Calculated properties

## indium gallium zinc oxide (ZnInGaO₄) (No. 160), H replacing O (HO), modeled as an ordered structure, defect of charge +1 at the oxygen site surrounded by 1 Ga and 3 Zn atoms
PBEsol results
H–Zn distance to the 3 nearest Zn neighbors: 1.90 angstrom
radial force constant kr between H and each of its 3 nearest Zn neighbours: 0.1 eV/Å²
distance between H and its nearest Ga neighbour: 2.68 angstrom
radial force constant of the shortest H–Ga pair: -0.4 eV/Å²